Calculated properties

When the neutral aluminum vacancy in Rh2O3(II)-type Al2O3 (cell size N_atoms = 40) is calculated with DFT (PBE), the net spin magnetic moment per cell is 3 μB and the largest single-site spin moment (m_max) is 0.398 μB.
When As substituting for Se in Cd3BeS3Se (R3m) (1 in 4) is calculated with r2SCAN meta-GGA, the net spin magnetic moment per cell is 0.997 μB and the largest single-site spin moment (m_max) is 0.252 μB.
We ran PBE+D2 on the neutral fluorine vacancy in fluorite CaF2 (cell size N_atoms = 24) and found that its net spin magnetic moment per cell is 1 μB and its largest single-site spin moment (m_max) is 0.031 μB.
We ran WC on phosphorus incorporated on the silicon sublattice (next to 4 Si) in SnSi3 (P-3m1, trigonal) (1 in every 24 substituted) (remark: doubtful) and found that its net spin magnetic moment per cell is 0.230 μB and its largest single-site spin moment (m_max) is 0.014 μB.
We ran DFT (PBEsol) on bismuth incorporated on the hafnium sublattice in Y2Hf2O7 pyrochlore (1 in every 8 substituted) and found that its net spin magnetic moment per cell is 1 μB and its largest single-site spin moment (m_max) is 0.176 μB.
We ran DFT (PBE) on N substituting for O (3-fold site) in SrSnO3 (Imma) (1 in 24) and found that its net spin magnetic moment per cell is 1 μB and its largest single-site spin moment (m_max) is 0.633 μB.
We ran revPBE on Ti substituting for Y in YScF6 (Fm-3m) (1 in 4) and found that its net spin magnetic moment per cell is 1 μB and its largest single-site spin moment (m_max) is 0.878 μB.
When Sb substituting for Te (site 6 of 6) in Mg3Cd5Se2Te6 (Cm) (1 in 18) is calculated with r2SCAN meta-GGA (remark: doubtful), the net spin magnetic moment per cell is 0.410 μB and the largest single-site spin moment (m_max) is 0.076 μB.
When the neutral fluorine vacancy (site 1 of 3) in InBF4 (Pnma, orthorhombic) (cell size N_atoms = 24) is calculated with DFT (PBE), the net spin magnetic moment per cell is 1 μB and the largest single-site spin moment (m_max) is 0.099 μB.
We ran RPBE on zinc incorporated on the gallium sublattice in GaAlN2 (P3m1, trigonal) (1 in every 9 substituted) (remark: doubtful: the moment doesn't fit the electron count, so bands are partly filled on this k-mesh) and found that its net spin magnetic moment per cell is 0.824 μB and its largest single-site spin moment (m_max) is 0.151 μB.
When P substituting for Se in SnSSe (P21/m) (1 in 8) is calculated with PBE+D3(BJ) (remark: doubtful: the moment doesn't fit the electron count, so bands are partly filled on this k-mesh), the net spin magnetic moment per cell is 0.702 μB and the largest single-site spin moment (m_max) is 0.128 μB.
We ran DFT (PBEsol) on Au substituting for Mn (site 2 of 2) in olivine-type Mn2SiS4 (Pnma) (1 in 8) and found that its net spin magnetic moment per cell is 33.99 μB and its largest single-site spin moment (m_max) is 4.292 μB.
When the neutral chlorine vacancy (2-fold site) in ZrCl4 (P2/c, monoclinic) (cell size N_atoms = 30) is calculated with SCAN, the net spin magnetic moment per cell is 1 μB and the largest single-site spin moment (m_max) is 0.392 μB.
When the neutral nitrogen vacancy (site 1 of 6) in GaAl2N3 (P3m1, trigonal) (cell size N_atoms = 48) is calculated with DFT (PBE) (remark: doubtful), the net spin magnetic moment per cell is 0.125 μB and the largest single-site spin moment (m_max) is 0.017 μB.
When fluorine incorporated on the oxygen sublattice (site 3 of 8) in Mg5Zn3O8 (R3m, rhombohedral) (x_F = 4.17%) is calculated with DFT (PBE) (remark: doubtful), the net spin magnetic moment per cell is 0.000 μB and the largest single-site spin moment (m_max) is 0.000 μB.
We ran SCAN on bismuth incorporated on the tin sublattice in BaSnF4 (P4/nmm, tetragonal) (1 in every 4 substituted) (remark: doubtful) and found that its net spin magnetic moment per cell is 0.333 μB and its largest single-site spin moment (m_max) is 0.133 μB.
When lithium incorporated on the zinc sublattice (site 2 of 5) in HgZn5SeTe5 (P3m1, trigonal) (1 in every 15 substituted) is calculated with RPBE (remark: doubtful), the net spin magnetic moment per cell is 0.308 μB and the largest single-site spin moment (m_max) is 0.063 μB.
We ran LDA+U on Mg substituting for Zn (4-fold site) in Co3Zn2O8 (P63mc) (1 in 4) and found that its net spin magnetic moment per cell is 5.997 μB and its largest single-site spin moment (m_max) is 0.756 μB.
When a neutral Al vacancy (6-fold site) in YScAlN3 (Pm) (24-atom cell) is calculated with SCAN, the net spin magnetic moment per cell is 3 μB and the largest single-site spin moment (m_max) is 0.440 μB.
We ran DFT (PBEsol) on lead incorporated on the indium sublattice in Ba3In2O5F2 (I4/mmm, tetragonal) (1 in every 4 substituted) (remark: doubtful) and found that its net spin magnetic moment per cell is 0.123 μB and its largest single-site spin moment (m_max) is 0.015 μB.
When the neutral fluorine vacancy in HfZrN2F2 (P-4m2, tetragonal) (cell size N_atoms = 24) is calculated with DFT (PBEsol), the net spin magnetic moment per cell is 1 μB and the largest single-site spin moment (m_max) is 0.106 μB.
When Ga substituting for Zn in wurtzite ZnS (P63mc) (5.56% Ga) is calculated with DFT (PBEsol) (remark: doubtful: the moment doesn't fit the electron count, so bands are partly filled on this k-mesh), the net spin magnetic moment per cell is 0.778 μB and the largest single-site spin moment (m_max) is 0.178 μB.
We ran r2SCAN meta-GGA on the neutral oxygen vacancy in MgCuO3 (R-3, rhombohedral) (cell size N_atoms = 40) and found that its net spin magnetic moment per cell is 8 μB and its largest single-site spin moment (m_max) is 0.738 μB.
We ran r2SCAN meta-GGA on gold incorporated on the platinum sublattice in Rb2PtCl4 (P4/mmm, tetragonal) (1 in every 4 substituted) and found that its net spin magnetic moment per cell is 0.999 μB and its largest single-site spin moment (m_max) is 0.432 μB.